First-principles data

Crystal, Case, Functional, Remark, ⁶⁷Zn quadrupole coupling C_Q (eQV_zz/h) [MHz], Quadrupolar asymmetry parameter ηQ
amorphous form of InGaZnO4, "Zn atom (bonded to 4 O; 3.96 Å from the defect) at interstitial H (charge -1; as H on metal; nearest metals Ga at 1.6 Å, Zn at 2.0 Å, Ga at 2.8 Å, In at 3.0 Å and Ga at 3.3 Å)", r2SCAN meta-GGA, such values missed their lab check; a learned potential made the glass; usually not the lowest form at this charge; includes a lasting rearrangement of the glass, 30.2, 0.60